DFT results

With r²SCAN, we obtain for an O atom (bonded to 2 In and 2 Ga at 1.89 to 2.63 Å) in low-density amorphous structure of InGaZnO4 at 5.24 grams per cubic centimetre (defect-free, melt-quenched sample 4) (remark: such values missed their lab check; a learned potential made the glass) a ¹⁷O quadrupole coupling constant (C_Q) of 2.54 MHz and a η_Q of 0.67.
With PBEsol + defect scattering theory, we obtain for Pt on Nb's site in NbSi2 (P6222) (remark: not checked against measurements) an orientationally averaged specific residual resistivity (dilute limit) of 80.2 μΩ cm per at.%.